Simulation summary

orthorhombic TaNb2VN4 [Pmm2, No. 25], external pressure of 6 GPa by PBEsol (remark: without LO-TO splitting) => ω_max(Γ) 679 cm⁻¹
tetragonal FeNi5 [P4/mmm, No. 123], under biaxial strain of +1% in the (001) plane by PET-OMat-S (machine-learned potential) => E_strain 1.506 meV/atom, mean in-plane stress σ_∥ (positive = tensile) 2.152 GPa